- WSnS4 (Cmmm): PBE cell volume per atom 22.1 Å³/atom
- Zn2TiSnO6 (C2/m): RPBE+U cell volume per atom 13.0 Å³/atom
- LaAl2P (P6_222): PBE cell volume per atom 22.1 Å³/atom
- CrMnSb2O6 (R3): r²SCAN max. atomic spin moment ms 3.910 μB
- Ruddlesden-Popper distrontium stannate (I4/mmm), +1.5% equibiaxial strain in (001): PET-MAD-S 1.6 (machine-learned potential) cell volume per atom 15.2 Å³/atom
- Sn2Mo2S7Se (Pm): PBE (remark: doubtful: it includes the strain energy of another functional's geometry) formation enthalpy -0.29 eV per atom
- Sc2AlBN4 (Cm): PET-OMAD-S (machine-learned potential) cell volume per atom 11.0 Å³/atom
- TiSn3S6Se2 (Cm), +2.4% equibiaxial strain in (001): PBEsol a-axis length 12.66 Å, lattice parameter b 7.690 Å, c 7.175 Å, calculated density 4.356 g/cm^3, nearest-neighbor distance averaged over all atoms 2.510 Å, shortest S–neighbor distance in the first coordination shell 2.334 Å
- Sc3RuIr2P3 (Amm2), +2% equibiaxial strain in (010): r²SCAN cell volume per atom 15.5 Å³/atom
- Sc2CO5 (Imm2): PBE+D3(BJ) cell volume per atom 11.6 Å³/atom
- WMo3O12 (Pm): rVV10 shortest Mo–neighbor distance in the first coordination shell 1.688 Å, d_max from Mo to its first coordination shell 2.165 Å
- Ga2Al2N3As (Cm), [001] axis strained by +1.5%, remaining dimensions unchanged: PBE average DOS within approximately ±0.2 eV of the Fermi level 0.071 states/eV per atom, ΔE vs. the undeformed cell 2.018 meV per atom, axial stress under uniaxial loading (tensile positive) 3.073 GPa